Computed values

compound  system  functional  remark  C_Q(¹⁷O) [MHz]
a-InGaZnO4 obtained at a quenching rate of 3 K ps⁻¹  O atom (bonded to 2 In and 1 Ga; 3.77 Å from the defect) at interstitial H (charge -1; as H on metal; nearest metals Zn at 1.8 Å, In at 2.0 Å, Zn at 2.1 Å, Ga at 3.1 Å and Ga at 3.4 Å)  HSE06 on r2SCAN geometries  such values missed their lab check; a learned potential made the glass; usually not the lowest form at this charge; includes a lasting rearrangement of the glass  5.58